Computed values

1. Ru (0001), bare, reaction Ru(PhEt)(Et-chd) → Ru(PhEt)* + Et-chd* (Ru(PhEt)(Et-chd) = (1-ethyl-1,4-cyclohexadiene)(ethylbenzene)ruthenium) at a full inhibitor layer of acetylacetone (enol) (bound by Hacac → C5H7O2* + ½ H2; 2.5 per nm²), less one molecule per cell,, at a gas pressure of 10 Pa, in a 1.57 nm² simulation cell: transition-state theory on optB88-vdW//r2SCAN+rVV10 (remark: not checked against measurements; a spectator ligand has slipped on or left its metal; from a constrained structure, not a true saddle; the inhibitors move aside, over an unknown barrier; with estimated vibrations) log10 of the site-normalized net reaction rate in s⁻¹ at 150 °C, with competing channels neglected -17.9, log10 of the site-normalized net reaction rate in s⁻¹ at 250 °C, with competing channels neglected -14.4, log10 of the site-normalized net reaction rate in s⁻¹ at 350 °C, with competing channels neglected -12.1
2. methylated amorphous SiO2 (a model of SiOCH), with 2.8 Si-CH3 and 1.4 OH per nm², reaction Ru(tmm)(CO)3 → Ru(tmm)(CO)2* + CO (Ru(tmm)(CO)3 = tricarbonyl(trimethylenemethane)ruthenium) at a full inhibitor layer of (dimethylamino)dimethyl(3,3,3-trifluoropropyl)silane (bound by SiMe2(C2H4CF3)(NMe2) + H* → SiC5H10F3* + C2H7N; 0.7 per nm²), 1.45 nm² cell, gas at 10 Pa: transition-state theory on HSE06-D3(BJ)//r2SCAN+rVV10 (remark: not checked against measurements; one patch of a glass that a learned potential made; the slab may have a lower form; with estimated vibrations) log10 of the site-normalized net reaction rate in s⁻¹ at 150 °C, with competing channels neglected -17.2, log10 of the site-normalized net reaction rate in s⁻¹ at 250 °C, with competing channels neglected -14.1, log10 of the site-normalized net reaction rate in s⁻¹ at 350 °C, with competing channels neglected -11.9
3. amorphous Si3N4 with 4.3 NH2 and 4.3 NH per 100 Å² of surface, reaction N-H* + Ru(tmm)(CO)3 → N-Ru(CO)3(tmm·H)* (Ru(tmm)(CO)3 = tricarbonyl(trimethylenemethane)ruthenium) at a full inhibitor layer of butyltrihydroxysilane (bound by Si(nBu)(OH)3 + NH2* → SiC4H11O3* + NH3; 3.4 per nm²), at a gas pressure of 10 Pa, in a 1.16 nm² simulation cell: transition-state theory on r2SCAN+rVV10 (remark: not checked against measurements; from a constrained structure, not a true saddle; its edge-sharing tetrahedra may be unusually reactive; one patch of a glass that a learned potential made; the final products' energy is unknown; the slab has a lower form; with estimated vibrations) log10 of the site-normalized net reaction rate in s⁻¹ at 150 °C, with competing channels neglected -46.1, log10 of the site-normalized net reaction rate in s⁻¹ at 250 °C, with competing channels neglected -37.4, log10 of the site-normalized net reaction rate in s⁻¹ at 350 °C, with competing channels neglected -31.5
4. clean TiN(100) surface, reaction [C4H9S]* + TiCl4 → Cl* + [C4H9S]TiCl3* at a full inhibitor layer of butanethiol (bound by BuSH → C4H9S* + ½ H2; 5.6 per nm²), at a gas pressure of 10 Pa, in a 1.78 nm² simulation cell: transition-state theory on r2SCAN+rVV10 (remark: not checked against measurements; a higher saddle may lie on the way; from a constrained structure, not a true saddle; in the adsorbed product the ligand only bridges to the surface; other bonds change too; the product can fall back, so it assumes a further step that takes 1 s; the reference layer relaxed to a lower form; the top may be a constrained point on the way into the layer; with estimated vibrations) log10 of the site-normalized net reaction rate in s⁻¹ at 150 °C, with competing channels neglected -29.6, log10 of the site-normalized net reaction rate in s⁻¹ at 250 °C, with competing channels neglected -26.1, log10 of the site-normalized net reaction rate in s⁻¹ at 350 °C, with competing channels neglected -24.0
5. W (110), bare, reaction [C5H7O2]* + MoOCl4 → Cl* + [C5H7O2]MoOCl3* at a full inhibitor layer of acetylacetone (enol) (bound by Hacac → C5H7O2* + ½ H2; 2.7 per nm²), at a gas pressure of 10 Pa, in a 1.48 nm² simulation cell: transition-state theory on r2SCAN+rVV10 (remark: not checked against measurements; each molecule is taken to wait as the bound ion; from a constrained structure, not a true saddle; other bonds change too; the adsorbed precursor is ionized, so this holds only at about one per cell; the product can fall back, so it assumes a further step that takes 1 s; the top may be a constrained point on the way into the layer; with estimated vibrations) log10 of the site-normalized net reaction rate in s⁻¹ at 250 °C, with competing channels neglected -3.5, log10 of the site-normalized net reaction rate in s⁻¹ at 400 °C, with competing channels neglected -3.3, log10 of the site-normalized net reaction rate in s⁻¹ at 550 °C, with competing channels neglected -5.0
6. amorphous Al2O3 with 7.2 F per nm², reaction HfCl4 → HfCl3* + Cl*, 1.11 nm² cell, gas at 10 Pa: transition-state theory on ωB97M-V//r2SCAN+rVV10 (remark: r2SCAN+rVV10 missed its lab check on sticking probabilities; an unconfirmed saddle; includes a rearrangement of the surface; one patch of a glass that a learned potential made; the product can fall back, so it assumes a further step that takes 1 s; the slab has a lower form; with estimated vibrations) log10 of the site-normalized net reaction rate in s⁻¹ at 150 °C, with competing channels neglected 2.4, log10 of the site-normalized net reaction rate in s⁻¹ at 250 °C, with competing channels neglected 1.9, log10 of the site-normalized net reaction rate in s⁻¹ at 350 °C, with competing channels neglected 0.9, log10 of the site-normalized net reaction rate in s⁻¹ at 450 °C, with competing channels neglected -1.1
7. amorphous HfO2 with 6.7 OH/nm², reaction O-H* + Hf(NMe2)4 → O-Hf(NMe2)3* + HNMe2 (Hf(NMe2)4 = tetrakis(dimethylamido)hafnium) at a full inhibitor layer of iodoethane (bound by EtI → C2H5* + I*; 1.7 per nm²), less one molecule per cell,, at a gas pressure of 10 Pa, in a 1.19 nm² simulation cell: transition-state theory on rev-vdW-DF2//r2SCAN+rVV10 (remark: not checked against measurements; one patch of a glass that a learned potential made; other bonds change too; with estimated vibrations) log10 of the site-normalized net reaction rate in s⁻¹ at 150 °C, with competing channels neglected 2.2, log10 of the site-normalized net reaction rate in s⁻¹ at 250 °C, with competing channels neglected 0.7, log10 of the site-normalized net reaction rate in s⁻¹ at 350 °C, with competing channels neglected -0.4